Calculated properties

According to ωB97M-V/C-PCM//B3LYP-D4, the aqueous cleavage of the Si-N bond of Si(OSiH3)2(NH2)-NHSiH3 (a cluster model of silicon oxynitride) by H2PO4⁻ (3 further explicit waters, etchant at 1 mol/L, associative path) (remark: this method missed its lab check; the change with temperature is unreliable; probably overstates the barrier, as another protonated group would leave first; ωB97M-V's Si-N barriers are far below those from measured etch rates) has a log10 of the per-bond transition state theory rate in s⁻¹ at 80 °C in 1 M etchant of 4.4 and a log10 of the per-bond transition state theory rate in s⁻¹ at 160 °C in 1 M etchant of 3.9.
According to r2SCAN-D4/SMD//B3LYP-D4, the aqueous cleavage of the Si-N bond of Si(NH2)3-NH2 (a cluster model of silicon nitride) by OH⁻ (2 further explicit waters, etchant at 1 mol/L, associative path) (remark: this method missed its lab check; the change with temperature is unreliable; ωB97M-V's Si-N barriers are far below those from measured etch rates) has a log10 of the per-bond transition state theory rate in s⁻¹ at 80 °C in 1 M etchant of 1.3.
According to LC-ωPBE-D3(BJ)/SMD//B3LYP-D4, the aqueous oxidation of the Si-Si bond of SiF3-SiH2BH3⁻ (a cluster model of boron-doped silicon) by H2O2 (3 further explicit waters, etchant at 1 mol/L, multistep oxidation) (remark: this method missed its lab check; the change with temperature is unreliable) has a log10 of the per-bond transition state theory rate in s⁻¹ at 80 °C in 1 M etchant of -4.8.
At the DLPNO-CCSD(T)/CBS//B3LYP-D4 plus ωB97M-V/SMD solvation level, the aqueous oxidation of the Si-Si bond of SiF3-SiH2CH3 (a cluster model of carbon-doped silicon) by HO2⁻ (stepwise oxidative pathway, 1 M etchant, 3 added explicit waters) (remark: this method missed its lab check; the change with temperature is unreliable; another path, with a much lower barrier, may be taken instead) shows a log10 of the per-bond transition state theory rate in s⁻¹ at 80 °C in 1 M etchant of 8.5.
At the PBE0-D3(BJ)/SMD//B3LYP-D4 level, the aqueous cleavage of the Si-O bond of Si(OH)3-OSi(NH2)3 (a cluster model of silicon oxynitride) by HF with H3O⁺ (3 further explicit waters, etchant at 1 mol/L, its parts already together, associative path) (remark: this method missed its lab check; the change with temperature is unreliable) shows a log10 of the Eyring rate constant per bond (s⁻¹) at 80 °C and 1 M preassociated etchant of 6.6.
At the r2SCAN-D4/SMD//B3LYP-D4 level, aqueous Si-N acid hydrolysis of SiF3-NHSiH3 (SiN cluster model) with H3O⁺ (4 additional explicit water molecules, 1 M etchant, associative mechanism) (remark: this method missed its lab check; the change with temperature is unreliable; probably too high, as the hydronium must stay beside the bond; ωB97M-V's Si-N barriers are far below those from measured etch rates) shows a log10 of the per-bond transition state theory rate in s⁻¹ at 80 °C in 1 M etchant of 5.9 and a log10 of the per-bond transition state theory rate in s⁻¹ at 160 °C in 1 M etchant of 5.4.
According to PBE0-D3(BJ)/SMD//B3LYP-D4, the aqueous cleavage of the Si-O bond of Si(OH)3-OB(OH)3⁻ (a cluster model of borosilicate glass) by two HF (3 further explicit waters, etchant at 1 mol/L, its parts already together, associative path) (remark: this method missed its lab check; the change with temperature is unreliable) has a log10 of the Eyring rate constant per bond (s⁻¹) at 80 °C and 1 M preassociated etchant of 2.7.
At the PBE0-D3(BJ)/SMD//B3LYP-D4 level, Si–Si bond scission by aqueous OH⁻ in SiF3-Si(SiH3)(GeH3)2 (SiGe cluster model) (3 additional explicit water molecules, 1 M etchant, associative mechanism) (remark: this method missed its lab check; the change with temperature is unreliable) shows a log10 of the per-bond transition state theory rate in s⁻¹ at 80 °C in 1 M etchant of 5.4.
According to r2SCAN-D4/SMD//B3LYP-D4, the aqueous cleavage of the Si-H bond of SiH2(CH3)-H (a cluster model of hydrogen-rich SiC or SiCO) by HF (3 further explicit waters, etchant at 1 mol/L, direct path with no adduct) (remark: this method missed its lab check; the change with temperature is unreliable) has a log10 of the per-bond transition state theory rate in s⁻¹ at 80 °C in 1 M etchant of -1.1.
At the r2SCAN-D4/SMD//B3LYP-D4 level, the aqueous cleavage of the Si-O bond of Si(C2H5)(CH3)2-OSiH3 (a cluster model of a silylated oxide or low-k film) by OH⁻ (3 further explicit waters, etchant at 1 mol/L, associative path) (remark: this method missed its lab check; the change with temperature is unreliable) shows a log10 of the per-bond transition state theory rate in s⁻¹ at 80 °C in 1 M etchant of 0.5.
According to LC-ωPBE-D3(BJ)/SMD//B3LYP-D4, the aqueous cleavage of the Ga-O bond of Ga(OH)2(H2O)-OZn(OH)(H2O)2 (a cluster model of an oxide of In, Ga, Zn or Sn, such as IGZO or ITO) by oxalic acid (explicit solvation by 3 further H2O, 1 mol dm⁻³ etchant, mechanism in which the metal first coordinates the new ligand) (remark: this method missed its lab check; the change with temperature is unreliable; the metal has fewer neighbors than in many solids, so may react far more easily than its film; the metal may hold too few waters; ωB97M-V's barriers on metals are below measured ones; forms with a further bridge, which can be much lower, were left out) has a log10 of the per-bond transition state theory rate in s⁻¹ at 80 °C in 1 M etchant of 4.7.
According to LC-ωPBE-D3(BJ)/SMD//B3LYP-D4, the aqueous cleavage of the Si-N bond of SiF3-N(CH3)2 (a cluster model of SiCN) by OH⁻ (3 further explicit waters, etchant at 1 mol/L, associative path) (remark: this method missed its lab check; the change with temperature is unreliable; ωB97M-V's Si-N barriers are far below those from measured etch rates) has a log10 of the per-bond transition state theory rate in s⁻¹ at 80 °C in 1 M etchant of 4.1.
At the PBE0-D3(BJ)/SMD//B3LYP-D4 level, HF2⁻-mediated Si–N bond breaking in the Si(NH2)2(OH)-NHSiH3 cluster model of silicon nitride in water (no further explicit waters, etchant at 1 mol/L, associative path) (remark: this method missed its lab check; the change with temperature is unreliable; probably overstates the barrier, as another protonated group would leave first; with so few waters the barrier may be far off; ωB97M-V's Si-N barriers are far below those from measured etch rates) shows a log10 of the per-bond transition state theory rate in s⁻¹ at 80 °C in 1 M etchant of 1.8.
At the DLPNO-CCSD(T)/CBS//B3LYP-D4 plus ωB97M-V/SMD solvation level, the aqueous cleavage of the Ge-O bond of Ge(OH)3-OSiH3 (a cluster model of SiGe's oxide) by F⁻ (2 further explicit waters, etchant at 1 mol/L, associative path) (remark: this method missed its lab check; the change with temperature is unreliable) shows a log10 of the per-bond transition state theory rate in s⁻¹ at 80 °C in 1 M etchant of 4.1.
At the LC-ωPBE-D3(BJ)/SMD//B3LYP-D4 level, the aqueous-phase H2O2/HCl oxidation of the Si–Si bond in a SiH2(OH)-SiH3 cluster representing silicon (stepwise oxidation by 1 molar preassociated etchant with 3 added explicit waters) (remark: this method missed its lab check; the change with temperature is unreliable) shows a log10 of the Eyring rate constant per bond (s⁻¹) at 80 °C and 1 M preassociated etchant of -5.1.
At the r2SCAN-D4/SMD//B3LYP-D4 level, HF2⁻ attack on a Si(GeH3)(OH)2-GeH3 cluster representing SiGe with Si–Ge bond rupture in aqueous medium (4 additional explicit water molecules, 1 M etchant, associative mechanism) (remark: this method missed its lab check; the change with temperature is unreliable; ωB97M-V's barriers for Ge and SiGe are far above those from measured etch rates) shows a log10 of the per-bond transition state theory rate in s⁻¹ at 80 °C in 1 M etchant of 5.8.